Simulation summary

r2SCAN+rVV10 predicts that AgMg2AlSe4 [I-42m] has an rms thermal displacement of Ag atoms parallel to c at 298 K of 0.185 Å, a u_rms,⊥c(Ag, 298 K) of 0.164 Å, an rms thermal displacement of Mg atoms parallel to c at 298 K of 0.130 Å, a u_rms,⊥c(Mg, 298 K) of 0.125 Å, an rms thermal displacement of Al atoms parallel to c at 298 K of 0.107 Å and a u_rms,⊥c(Al, 298 K) of 0.110 Å.